Relaxed structures from a DFT study of cleavage through a sheet of interstitial Ni in the (111) plane of Si (Fd-3m); 1.95 Ni per nm² or 1 per 4 primitive cells of the plane, neutral cell, cut between atomic planes 2.36 Å apart

They can include metastable forms, forms that only their symmetry keeps from distorting, and reference structures, such as a clean host or a free molecule. Many lattices were held, and may come from another functional. Learned potentials proposed many of the starting structures, and made any amorphous part.

A slab (1 Ni and 48 Si atoms), relaxed in r2SCAN with the first 16 atoms held:
49
Lattice="7.6933 0 0 3.8467 6.6626 0 0 0 29" pbc="T T F"
Si 3.844 0 12.532
Si 7.691 0 12.532
Si 5.768 3.331 12.532
Si 9.614 3.331 12.532
Si 1.921 1.11 13.317
Si 5.768 1.11 13.317
Si 3.844 4.442 13.317
Si 7.691 4.442 13.317
Si 1.921 1.11 15.672
Si 5.768 1.11 15.672
Si 3.844 4.442 15.672
Si 7.691 4.442 15.672
Si 3.844 2.221 16.458
Si 7.691 2.221 16.458
Si 5.768 5.552 16.458
Si 9.614 5.552 16.458
Si 3.844 1.145 5.849
Si 7.691 1.143 5.853
Si 1.921 0.019 6.337
Si 5.767 0.019 6.337
Si 5.767 4.504 7.118
Si 9.615 4.504 7.118
Si 3.844 3.114 7.17
Si 7.691 3.116 7.167
Si 5.767 5.484 9.335
Si 9.615 5.484 9.335
Si 3.844 2.285 9.406
Si 7.691 2.284 9.401
Si 3.844 6.655 10.077
Si 7.691 6.653 10.077
Si 1.919 3.32 10.249
Si 5.769 3.32 10.249
Si 3.844 2.22 18.8
Si 7.691 2.212 18.822
Si 5.76 5.556 18.822
Si 9.622 5.556 18.822
Si 5.769 3.332 19.561
Si 9.612 3.332 19.561
Si 7.691 6.66 19.562
Si 11.538 6.662 19.695
Si 5.887 3.398 21.896
Si 9.495 3.398 21.896
Si 7.691 6.523 21.898
Si 11.538 6.66 22.201
Si 1.969 1.137 22.649
Si 5.719 1.137 22.649
Si 3.844 4.383 22.651
Ni 3.844 2.218 22.905
Si 7.691 4.44 23.092

A slab (1 Ni and 48 Si atoms), relaxed in r2SCAN with the first 16 atoms held:
49
Lattice="7.6933 0 0 3.8467 6.6626 0 0 0 29" pbc="T T F"
Si 3.844 0 12.532
Si 7.691 0 12.532
Si 5.768 3.331 12.532
Si 9.614 3.331 12.532
Si 1.921 1.11 13.317
Si 5.768 1.11 13.317
Si 3.844 4.442 13.317
Si 7.691 4.442 13.317
Si 1.921 1.11 15.672
Si 5.768 1.11 15.672
Si 3.844 4.442 15.672
Si 7.691 4.442 15.672
Si 3.844 2.221 16.458
Si 7.691 2.221 16.458
Si 5.768 5.552 16.458
Si 9.614 5.552 16.458
Si 3.844 1.144 5.853
Si 7.692 1.144 5.853
Si 1.921 0.017 6.338
Si 5.768 0.02 6.339
Si 5.768 4.503 7.117
Si 9.614 4.506 7.121
Si 3.844 3.116 7.17
Si 7.692 3.116 7.17
Si 5.768 5.486 9.332
Si 9.614 5.486 9.338
Si 3.845 2.286 9.405
Si 7.69 2.286 9.405
Si 3.846 6.655 10.078
Si 7.689 6.655 10.078
Si 1.921 3.321 10.249
Si 5.768 3.324 10.25
Si 3.88 2.197 18.806
Si 7.655 2.197 18.806
Si 9.614 5.59 18.804
Si 5.768 5.551 18.854
Si 1.921 3.328 19.356
Si 5.768 3.331 19.67
Si 3.844 6.658 19.674
Si 7.692 6.658 19.674
Si 1.921 3.321 21.6
Si 5.768 3.393 22.1
Si 3.908 6.607 22.107
Si 7.628 6.607 22.107
Si 5.768 1.096 22.231
Si 1.921 1.273 22.797
Si 3.691 4.334 22.814
Si 7.844 4.334 22.814
Ni 1.921 3.306 23.877

A slab (1 Ni and 48 Si atoms), relaxed in r2SCAN with the first 16 atoms held:
49
Lattice="7.6933 0 0 3.8467 6.6626 0 0 0 29" pbc="T T F"
Si 3.845 0 12.532
Si 7.691 0 12.532
Si 5.768 3.331 12.532
Si 9.615 3.331 12.532
Si 1.922 1.11 13.317
Si 5.768 1.11 13.317
Si 3.845 4.442 13.317
Si 7.691 4.442 13.317
Si 1.922 1.11 15.672
Si 5.768 1.11 15.672
Si 3.845 4.442 15.672
Si 7.691 4.442 15.672
Si 3.845 2.221 16.458
Si 7.691 2.221 16.458
Si 5.768 5.552 16.458
Si 9.615 5.552 16.458
Si 3.845 1.143 5.854
Si 7.691 1.143 5.854
Si 1.922 0.017 6.335
Si 5.768 0.017 6.335
Si 5.768 4.504 7.118
Si 9.615 4.504 7.117
Si 3.845 3.115 7.168
Si 7.692 3.115 7.168
Si 5.768 5.483 9.335
Si 9.615 5.484 9.335
Si 3.845 2.286 9.403
Si 7.692 2.286 9.403
Si 3.845 6.655 10.077
Si 7.691 6.655 10.077
Si 1.922 3.32 10.25
Si 5.768 3.319 10.25
Si 9.615 5.536 18.737
Si 5.768 5.585 18.748
Si 3.859 2.222 18.911
Si 7.677 2.222 18.911
Si 5.768 3.428 19.627
Si 9.615 3.373 19.627
Si 3.824 6.582 19.608
Si 7.712 6.582 19.608
Si 3.788 5.574 21.799
Si 7.748 5.574 21.799
Si 9.615 4.105 21.88
Si 5.768 4.194 21.866
Ni 5.768 6.542 22.555
Si 3.862 1.102 22.676
Si 7.674 1.102 22.676
Si 5.768 2.251 23.245
Si 1.922 2.199 23.318

A slab (1 Ni and 48 Si atoms), relaxed in r2SCAN with the first 16 atoms held:
49
Lattice="7.6933 0 0 3.8467 6.6626 0 0 0 29" pbc="T T F"
Si 3.844 0.002 12.532
Si 7.691 0.002 12.532
Si 5.767 3.333 12.532
Si 9.614 3.333 12.532
Si 1.921 1.113 13.317
Si 5.767 1.113 13.317
Si 3.844 4.444 13.317
Si 7.691 4.444 13.317
Si 1.921 1.113 15.673
Si 5.767 1.113 15.673
Si 3.844 4.444 15.673
Si 7.691 4.444 15.673
Si 3.844 2.223 16.458
Si 7.691 2.223 16.458
Si 5.767 5.554 16.458
Si 9.614 5.554 16.458
Si 1.914 0.046 5.843
Si 5.763 0.046 5.843
Si 3.838 1.153 6.396
Si 7.685 1.156 6.387
Si 3.839 3.345 7.147
Si 7.686 3.345 7.146
Si 5.763 4.735 7.153
Si 9.609 4.735 7.153
Si 3.84 2.317 9.359
Si 7.687 2.317 9.358
Si 5.764 5.501 9.388
Si 9.61 5.501 9.388
Si 3.84 0.02 10.087
Si 7.687 0.02 10.086
Si 5.764 3.332 10.245
Si 9.61 3.332 10.245
Si 5.751 5.569 18.739
Si 9.623 5.59 18.733
Si 7.689 2.248 18.908
Si 3.83 2.283 18.917
Si 3.847 6.622 19.582
Si 7.685 6.576 19.553
Si 5.774 3.412 19.679
Si 9.599 3.44 19.653
Ni 3.934 1.417 21.223
Si 3.864 5.72 21.789
Si 5.826 4.411 21.882
Si 9.608 4.392 21.87
Si 7.723 5.838 21.933
Si 2.091 2.18 22.578
Si 5.707 2.203 22.605
Si 7.741 1.157 22.801
Si 3.899 1.027 23.528

A slab (1 Ni and 48 Si atoms, net moment 2 μB), relaxed in r2SCAN with the first 16 atoms held:
49
Lattice="7.6933 0 0 3.8467 6.6626 0 0 0 29" pbc="T T F"
Si 3.844 0 12.532
Si 7.691 0 12.532
Si 5.768 3.331 12.532
Si 9.614 3.331 12.532
Si 1.921 1.11 13.317
Si 5.768 1.11 13.317
Si 3.844 4.442 13.317
Si 7.691 4.442 13.317
Si 1.921 1.11 15.672
Si 5.768 1.11 15.672
Si 3.844 4.442 15.672
Si 7.691 4.442 15.672
Si 3.844 2.221 16.458
Si 7.691 2.221 16.458
Si 5.768 5.552 16.458
Si 9.614 5.552 16.458
Si 3.844 1.143 5.855
Si 7.692 1.143 5.855
Si 1.921 0.015 6.337
Si 5.768 0.018 6.338
Si 5.768 4.501 7.116
Si 9.614 4.505 7.12
Si 3.844 3.115 7.17
Si 7.692 3.115 7.17
Si 5.768 5.486 9.33
Si 9.614 5.486 9.338
Si 3.845 2.286 9.405
Si 7.69 2.286 9.405
Si 3.846 6.655 10.078
Si 7.689 6.655 10.078
Si 1.921 3.32 10.249
Si 5.768 3.324 10.249
Si 3.878 2.198 18.806
Si 7.658 2.198 18.806
Si 9.614 5.586 18.805
Si 5.768 5.55 18.851
Si 1.921 3.327 19.36
Si 5.768 3.331 19.666
Si 3.845 6.657 19.669
Si 7.691 6.657 19.669
Si 1.921 3.318 21.608
Si 5.768 3.398 22.098
Si 3.911 6.607 22.103
Si 7.624 6.607 22.103
Si 5.768 1.097 22.268
Si 1.921 1.283 22.789
Si 3.68 4.33 22.797
Si 7.856 4.33 22.797
Ni 1.921 3.305 24.026

A slab (1 Ni and 48 Si atoms), relaxed in r2SCAN with the first 16 atoms held:
49
Lattice="7.6933 0 0 3.8467 6.6626 0 0 0 29" pbc="T T F"
Si 3.843 0.002 12.532
Si 7.689 0.002 12.532
Si 5.766 3.333 12.532
Si 9.613 3.333 12.532
Si 1.919 1.113 13.317
Si 5.766 1.113 13.317
Si 3.843 4.444 13.317
Si 7.689 4.444 13.317
Si 1.919 1.113 15.673
Si 5.766 1.113 15.673
Si 3.843 4.444 15.673
Si 7.689 4.444 15.673
Si 3.843 2.223 16.458
Si 7.689 2.223 16.458
Si 5.766 5.554 16.458
Si 9.613 5.554 16.458
Si 3.845 1.147 5.848
Si 7.69 1.146 5.851
Si 1.921 0.022 6.338
Si 5.767 0.023 6.339
Si 5.767 4.508 7.12
Si 9.614 4.508 7.119
Si 3.844 3.117 7.168
Si 7.69 3.118 7.168
Si 5.767 5.485 9.337
Si 9.613 5.484 9.337
Si 3.844 2.286 9.402
Si 7.689 2.288 9.402
Si 3.844 6.657 10.076
Si 7.69 6.656 10.078
Si 1.92 3.32 10.251
Si 5.766 3.32 10.25
Si 5.75 5.573 18.738
Si 9.622 5.58 18.736
Si 7.686 2.243 18.907
Si 3.835 2.272 18.924
Si 3.841 6.616 19.588
Si 7.684 6.566 19.561
Si 5.772 3.418 19.663
Si 9.598 3.426 19.657
Ni 3.851 1.38 21.252
Si 3.842 5.697 21.791
Si 5.799 4.377 21.876
Si 9.581 4.376 21.875
Si 7.691 5.812 21.947
Si 2.045 2.166 22.598
Si 5.653 2.169 22.611
Si 7.695 1.138 22.796
Si 3.847 0.999 23.552

A periodic cell of the crystal with a sheet of the guest (1 Ni and 48 Si atoms), relaxed in r2SCAN with its height free:
49
Lattice="7.6933 0 0 3.8467 6.6626 0 0 0 18.8647" pbc="T T T"
Ni 7.013 6.304 0.111
Si 5.677 1.098 1.147
Si 1.865 1.188 1.206
Si 7.698 4.412 1.205
Si 3.838 4.478 1.181
Si 7.593 2.204 1.956
Si 3.803 2.268 1.977
Si 5.743 5.577 1.976
Si 9.601 5.552 1.977
Si 7.667 2.248 4.315
Si 3.838 2.265 4.33
Si 5.781 5.6 4.323
Si 9.614 5.585 4.33
Si 3.851 0.044 5.112
Si 7.693 0.031 5.108
Si 5.761 3.377 5.109
Si 9.595 3.361 5.099
Si 3.83 0.034 7.468
Si 7.675 0.03 7.463
Si 5.75 3.364 7.464
Si 9.59 3.359 7.456
Si 1.903 1.141 8.247
Si 3.821 4.47 8.24
Si 7.672 4.473 8.248
Si 5.754 1.143 8.251
Si 1.9 1.139 10.603
Si 5.75 1.141 10.607
Si 3.818 4.468 10.594
Si 7.669 4.47 10.603
Si 3.822 2.25 11.386
Si 7.673 2.252 11.394
Si 5.74 5.578 11.379
Si 9.592 5.58 11.385
Si 3.812 2.245 13.741
Si 5.719 5.564 13.734
Si 9.585 5.572 13.741
Si 7.671 2.25 13.752
Si 3.797 0.013 14.491
Si 7.655 0.027 14.529
Si 5.738 3.347 14.529
Si 9.594 3.359 14.55
Si 3.853 0.042 16.825
Si 7.68 0.039 16.883
Si 5.763 3.361 16.883
Si 9.639 3.381 16.913
Si 5.752 1.141 17.65
Si 1.895 1.156 17.664
Si 3.862 4.491 17.69
Si 7.687 4.451 17.661
